Calculated properties

## CuMoRu (I4mm, no. 107)
r²SCAN results
density: 10.52 g/cm3
mean nearest-neighbor separation: 2.612 Å
unit-cell edge length a: 3.137 Å
unit-cell edge length c: 8.354 Å
average of the 10 shortest interatomic distances from the Mo site: 2.653 Å

## CuSbSn (P3m1, no. 156)
GGA-PBEsol results
density: 7.603 g/cm3
mean nearest-neighbor separation: 2.615 Å
unit-cell edge length a: 4.006 Å
unit-cell edge length c: 4.778 Å
average of the 6 shortest interatomic distances from the Cu site: 2.628 Å

## FeMn2PtNi4 (Pmmm)
r²SCAN results
remark: not the ground state
density: 10.12 g/cm3
mean nearest-neighbor separation: 2.527 Å
unit-cell edge length a: 3.458 Å
unit-cell edge length b: 3.768 Å
unit-cell edge length c: 7.503 Å
average of the 12 shortest interatomic distances from the Mn site: 2.590 Å

## PbSe$_{2}$Zn (P4/mmm, no. 123)
r²SCAN results
density: 7.283 g/cm3
mean nearest-neighbor separation: 2.893 Å
unit-cell edge length a: 4.119 Å
unit-cell edge length c: 5.785 Å
average of the 6 shortest interatomic distances from the Zn site: 2.906 Å